* nitrogen-doped diamond (Fd-3m, 1.56% of C sites substituted, 2.8×10²¹ cm⁻³), periodic doping, neutral charge state, lattice vectors held at pristine r2SCAN values, 3m symmetry at the dopant: DFT (r2SCAN) (remark: not checked against measurements) calculated change in the band gap from the dopants' lattice strain alone -0.010 eV